Computed values

orthorhombic YBiS₃(100) surface [Pnma, orthorhombic], slab: large
functional: the study of adsorption in HSE06 (starting from r2SCAN+rVV10's structures)
remark: at this coverage
adsorption energy of H by HSE06: 1.01 eV

zinc-blende AlP(110) surface [F4̄3m, cubic]
functional: the study of adsorption in HSE06 (starting from r2SCAN's structures)
remark: at this coverage
adsorption energy of H by HSE06: 0.61 eV

monoclinic LiAgGa₂O₄(010) surface [Pc, monoclinic], slab: large
functional: the study of adsorption in HSE06 (starting from r2SCAN's structures)
remark: at this coverage
adsorption energy of H by HSE06: -0.34 eV

rhombohedral LiZrTiTaC₂S₂(0001) surface [R3m, rhombohedral]
functional: the study of adsorption in HSE06 (starting from r2SCAN's structures)
adsorption energy of H by HSE06: 0.81 eV

trigonal CaHf₄Mo₄Sn₃B₁₂(0001) surface [P3̄m1, trigonal]
functional: the study of adsorption in HSE06 (starting from r2SCAN's structures)
adsorption energy of H by HSE06: 0.61 eV
adsorption energy of CO by HSE06: -0.42 eV
adsorption energy of H less that of CO by HSE06: 1.03 eV

tetragonal Ni₂W(CN)₈(101) surface [I4/mcm, tetragonal]
functional: the study of adsorption in HSE06 (starting from r2SCAN's structures)
adsorption energy of H by HSE06: -1.43 eV

trigonal Mn₁₃Ge₂I₂₄(0001) surface [P3̄1c, trigonal], slab: large
functional: the study of adsorption in HSE06 (starting from r2SCAN's structures)
adsorption energy of H by HSE06: -0.34 eV

orthorhombic NiGe(010) surface [Cmcm, orthorhombic]
functional: the study of adsorption in HSE06 (starting from r2SCAN's structures)
adsorption energy of H by HSE06: 0.36 eV
adsorption energy of S by HSE06: -0.49 eV
adsorption energy of H less that of S by HSE06: 0.85 eV

Bi8Cu7S15 [Pm], (001) surface
functional: the study of adsorption in HSE06 (starting from r2SCAN's structures)
adsorption energy of H by HSE06: 0.08 eV
adsorption energy of S by HSE06: 1.09 eV
adsorption energy of H less that of S by HSE06: -1.01 eV

Sc12Hf11WN24 [P-6m2], (10-10) surface
functional: the study of adsorption in HSE06 (starting from r2SCAN's structures)
remark: on one of two sides that nearly tie
adsorption energy of H by HSE06: -1.11 eV